Calculated properties

At the GGA-PBEsol level, orthorhombic GaAl₂P₃ (gallium aluminum phosphide) (space group Imm2) (+2% uniaxial strain along [100]) shows a static ε_r of 11.3.
According to GGA-PBEsol, tetragonal Cs₂PbF₂At₂ (space group I4/mmm) (at 1.5 GPa) has a static ε_r of 24.9.
At the GGA-PBEsol level, cubic Lu₂Si₂O₇ (space group Fd-3m) shows a static ε_r of 17.8.
At the r2SCAN+D3(BJ)-ATM level, orthorhombic BaZnO₂ (barium zinc oxide) (space group Cmcm) (+2% biaxial strain in the (010) plane) shows a static ε_r of 18.2.